amorphous InGaZnO4 (cooled at 3 K/ps), Ga atom (with a share of the trapped electrons; neighbours O at 1.84, 1.87 and 1.89 Å; nearest metal In at 2.82 Å; 1.68 Å from the defect) at an O vacancy (charge 0; the missing O was bonded to 1 In and 2 Ga; nearest metals Ga at 1.7 Å, In at 1.9 Å, Ga at 2.4 Å, In at 3.3 Å and Ga at 3.4 Å); r²SCAN (remark: a learned potential made the glass); increase in s-electron count within the atomic sphere relative to the same atom without the defect: 0.07
capacitor at V = 0 (film: wurtzite Zn0.67Mg0.33O (0001), both electrodes: TiN (111) with Ti termination), single-domain film 8 cation planes thick, less abundant cation ordered in zigzag chains, TiN in the rock-salt structure strained to match the film; PBEsol with a finer k-mesh on r2SCAN+rVV10 geometries (remark: the same calculation in HSE06 missed its lab check; the electrode is strained by up to 6.1%; an interface reacted; carriers spilled into the film in r2SCAN+rVV10, so barriers and fields reflect a pinned band edge, not the interface); n-type Schottky barrier with polarisation pointing away from the interface: -1.28 eV; n-type SBH (polarization into the interface): 0.03 eV; hole injection barrier at the electrode from which the polarization points away: 2.87 eV; φBp at the interface where P points from the film into the electrode: 1.56 eV
PH3 on a GaN(0001) slab with OH on three out of four top Ga atoms and H2O on the others, undissociated, 0.95 molecules/nm²; r2SCAN+rVV10 (remark: the slab has an unscreened polarization field; the surface is metastable, as it has a lower form); Bader charge on the adsorbate (net, positive for electron loss): 0.04 e; vacuum level shift upon adsorption: -0.17 eV
reaction CuCl* → Cu* + Cl* on Al-terminated θ-CuAl2(001) precovered with 2.7 Al per nm², lateral cell area: 1.46 nm²; harmonic transition-state theory on r2SCAN+rVV10//rev-vdW-DF2 (remark: the same calculation in rev-vdW-DF2 missed its lab check on clean surfaces' barriers; the surface itself rearranges; an adsorbed state may be short-lived; the saddle has no imaginary mode on a rigid slab); log10 kf(200 °C) in s⁻¹: 11.6; log10 kf(300 °C) in s⁻¹: 11.7; log10 kf(400 °C) in s⁻¹: 11.8